Simulation summary

formula	space group	method	elastic Debye temperature [K]	experiment
HfWN2	P-6m2	vdW-DF-cx	496.6	-
In2Te5	I4/m	LDA	166.5	-
Al4P2AsSb	Pmm2	SevenNet-l3i5 (machine-learned potential)	362.0	-
zinc-blende AgBr	-	GFN1-xTB (tight binding)	114.0	AgBr (Fm-3m): Debye temperature 144 K